Calculated properties

## tetragonal SrLaScO$_{4}$ [#107]
MACE-MPA-0 (machine-learned potential) results
remark: without LO-TO splitting
highest-frequency Γ mode without LO–TO splitting: 598 cm-1

## tetragonal GeGa$_{2}$Te$_{4}$ [#119]
SevenNet-l3i5 (machine-learned potential) results
remark: without LO-TO splitting
highest-frequency Γ mode without LO–TO splitting: 136 cm-1

## rhombohedral MgZn$_{4}$S$_{4}$Se [#160]
GGA-PBEsol results
remark: without LO-TO splitting
highest-frequency Γ mode without LO–TO splitting: 387 cm-1

## tetragonal KMgScN$_{2}$ [#115]
GGA-PBEsol results
remark: without LO-TO splitting
highest-frequency Γ mode without LO–TO splitting: 505 cm-1

## orthorhombic In$_{3}$Al$_{2}$P$_{2}$Sb$_{3}$ [#44]
PET-OMAD-S (machine-learned potential) results
remark: without LO-TO splitting
highest-frequency Γ mode without LO–TO splitting: 362 cm-1

## InAsO4 [Cmmm]
GGA-PBE results
remark: without LO-TO splitting
highest-frequency Γ mode without LO–TO splitting: 733 cm-1

## tetragonal GeSe$_{2}$ [#122], under uniaxial strain of +3% in the [001] direction
GGA-PBEsol results
remark: without LO-TO splitting
highest-frequency Γ mode without LO–TO splitting: 280 cm-1

## tetragonal ordered In$_{0.5}$Ga$_{0.5}$Te [#123]
MACE-MPA-0 (machine-learned potential) results
remark: without LO-TO splitting
highest-frequency Γ mode without LO–TO splitting: 110 cm-1